Simulation summary

DFT-r2SCAN predicts that GaNb₆Pd in Pm3̄ has an enthalpy of formation of -0.2 eV/atom. DFT-r2SCAN predicts that beta-Eu₂O₄Si has an enthalpy of formation of -3.2 eV/atom. r²SCAN+U predicts that Ga₂O₇Ti₂ in C2/m has an enthalpy of formation of -2.7 eV/atom. r²SCAN+rVV10 predicts that SrLa2Te3 in P-3m1 has an enthalpy of formation of -1.9 eV/atom. DFT-r2SCAN predicts that Ag₂GeHgS₃Se in Pmn2₁ has an enthalpy of formation of -0.3 eV/atom. DFT-r2SCAN predicts that Os₃RuY₂ in P6₃/mmc has an enthalpy of formation of -0.3 eV/atom. r²SCAN+rVV10 predicts that Ge₃PbSe₄ in Pm has an enthalpy of formation of -0.3 eV/atom. DFT-r2SCAN gives BiO₅VZn in P2₁/c an enthalpy of formation of -2.0 eV/atom. DFT-r2SCAN gives CaSb3O7 in P21/c (no spin) an enthalpy of formation of -1.7 eV/atom. r²SCAN+rVV10 gives As₂Rb₂Si in Ibam an enthalpy of formation of -0.6 eV/atom. r²SCAN+rVV10 gives Mg₈Sc₃ in R3̄m an enthalpy of formation of 0.0 eV/atom. DFT-r2SCAN gives AlHf₄P in P4/mcc an enthalpy of formation of -0.7 eV/atom. DFT-r2SCAN gives Bi₂Sr₂Te₅ in P3̄m1 an enthalpy of formation of -1.0 eV/atom. r²SCAN+U predicts that Na4NiO4 in P-1 has an enthalpy of formation of -1.3 eV/atom. DFT-r2SCAN predicts that Ba3RhZn2 in Cmcm has an enthalpy of formation of -0.3 eV/atom. DFT-r2SCAN gives AgTe₂ in Pa3̄ an enthalpy of formation of 0.0 eV/atom. DFT-r2SCAN gives Al₂Hf₆Pt in P6̄2m an enthalpy of formation of -0.5 eV/atom. DFT-r2SCAN predicts that Pd4Si in I4/m has an enthalpy of formation of -0.3 eV/atom. DFT-r2SCAN predicts that Br₂Eu in Fm3̄m has an enthalpy of formation of -2.3 eV/atom. Experiment gives Br2Eu (tetragonal, P4/n) a formation enthalpy of -719.6 kJ/mol (298.15 K). DFT-r2SCAN gives Cu₃GaZn₄ in P6̄m2 an enthalpy of formation of -0.1 eV/atom. DFT-HSE06 predicts that cubic perovskite GeO₃Sr has an enthalpy of formation of -2.3 eV/atom. HSEsol gives ordered Mg₀.₈Cd₀.₂Te in P3m1 an enthalpy of formation of -0.9 eV/atom. DFT-r2SCAN predicts that AlCuPt₂ in P4/mmm has an enthalpy of formation of -0.7 eV/atom. r²SCAN+U predicts that antipovite (Cu₅O₁₀P₂) has an enthalpy of formation of -1.5 eV/atom. DFT-r2SCAN predicts that Ca₂HN in Fd3̄m has an enthalpy of formation of -0.9 eV/atom. DFT-r2SCAN predicts that CoGaZr in P6̄2m has an enthalpy of formation of -0.5 eV/atom. r²SCAN+rVV10 predicts that Bi₂In₂Se₅ in P3m1 has an enthalpy of formation of -0.5 eV/atom. DFT-r2SCAN predicts that CsPd2O3 in R-3m has an enthalpy of formation of -0.9 eV/atom. DFT-r2SCAN gives Zr3Ni4As4 in Immm an enthalpy of formation of -0.8 eV/atom. DFT-r2SCAN gives In₂Pd₂Sc in P3̄m1 an enthalpy of formation of -0.7 eV/atom. DFT-HSE06 predicts that 4H-ZnS in P63mc has an enthalpy of formation of -1.0 eV/atom. Measurements on ZnS (phase not stated) find a formation enthalpy of -202.9 kJ/mol, or -1.051 eV/atom (298 K). DFT-HSE06 predicts that O₆Rh₂U in P4₂/mnm has an enthalpy of formation of -2.0 eV/atom.